Calculated properties

Crystal	System	Theory	Remark	Result
InGaZnO₄ in the amorphous phase	O atom (bonded to 2 In and 1 Ga; 2.87 Å from the defect) at an O vacancy holding one H (charge -1; as H on metal; the missing O was bonded to 1 In and 2 Ga; nearest metals Ga at 1.5 Å, Zn at 1.6 Å, Zn at 2.3 Å, Ga at 2.5 Å and Ga at 3.0 Å)	DFT (r2SCAN)	not checked against measurements; a learned potential made the glass; metals trap two of the electrons, and in HSE06 such forms are almost never as stable as charge +1; without the cell's charged background, about 0.2 eV higher per unit of positive charge; with the core hole its sign may differ	initial-state contribution to the O 1s binding energy shift from the average over O atoms in the defect-free film -0.17 eV; ΔEB(O 1s, initial state) with respect to the same site in the defect-free cell -0.36 eV
amorphous In-Ga-Zn oxide (In:Ga:Zn = 2:1:1)	O atom (bonded to 2 In and 1 Ga; 3.25 Å from the defect) at an O vacancy holding one H (charge +1; as H on metal; the missing O was bonded to 3 In and 1 Zn; nearest metals Zn at 1.9 Å, In at 2.1 Å, In at 2.5 Å, In at 2.6 Å and Zn at 3.5 Å)	DFT (r2SCAN)	not checked against measurements; a learned potential made the glass; without the cell's charged background, about 0.2 eV higher per unit of positive charge; with the core hole its sign may differ	initial-state contribution to the O 1s binding energy shift from the average over O atoms in the defect-free film 0.12 eV; ΔEB(O 1s, initial state) with respect to the same site in the defect-free cell 0.17 eV
non-crystalline In–Ga–Zn oxide with [In]:[Ga]:[Zn] = 1:2:1	O atom (bonded to 2 Ga and 1 Zn; 3.28 Å from the defect) at interstitial H (charge +1; as a hydroxyl; nearest metals Ga at 2.5 Å, Ga at 2.5 Å, In at 2.6 Å, Ga at 2.9 Å and Ga at 3.3 Å)	DFT (r2SCAN)	not checked against measurements; a learned potential made the glass; without the cell's charged background, about 0.2 eV higher per unit of positive charge; with the core hole its sign may differ	initial-state contribution to the O 1s binding energy shift from the average over O atoms in the defect-free film 0.23 eV; ΔEB(O 1s, initial state) with respect to the same site in the defect-free cell 0.16 eV
Ga₂O₃ in the amorphous phase	O atom (neighbours Ga at 1.82 Å (which has 4 O), Ga at 1.88 Å (5 O), Ga at 1.97 Å (6 O)), quenched, defect-free, sample ID 2	DFT (r2SCAN)	not checked against measurements; a learned potential made the glass	initial-state contribution to the O 1s binding energy shift from the average over O atoms in the defect-free film 0.14 eV
non-crystalline In–Ga–Zn oxide with [In]:[Ga]:[Zn] = 4:2:3	O atom (bonded to 2 In, 1 Ga and 1 Zn; 2.77 Å from the defect) at an O vacancy holding two H (charge +2; as one H on metal and a hydroxyl; the missing O was bonded to 3 In; nearest metals In at 2.0 Å, In at 2.2 Å, In at 2.2 Å, Ga at 3.0 Å and Zn at 3.1 Å)	DFT (r2SCAN)	not checked against measurements; a learned potential made the glass; without the cell's charged background, about 0.2 eV higher per unit of positive charge; with the core hole its sign may differ	initial-state contribution to the O 1s binding energy shift from the average over O atoms in the defect-free film 0.18 eV; ΔEB(O 1s, initial state) with respect to the same site in the defect-free cell 0.30 eV
amorphous In-Zn-O with In:Zn = 1:1	O atom (bonded to 2 In and 1 Zn; 2.46 Å from the defect) at interstitial H (charge +1; as a hydroxyl; nearest metals Zn at 2.3 Å, Zn at 2.5 Å, In at 2.7 Å, Zn at 2.7 Å and In at 2.9 Å)	DFT (r2SCAN)	not checked against measurements; a learned potential made the glass; includes a lasting rearrangement of the glass; without the cell's charged background, about 0.2 eV higher per unit of positive charge; with the core hole its sign may differ	initial-state contribution to the O 1s binding energy shift from the average over O atoms in the defect-free film -0.07 eV; ΔEB(O 1s, initial state) with respect to the same site in the defect-free cell -0.15 eV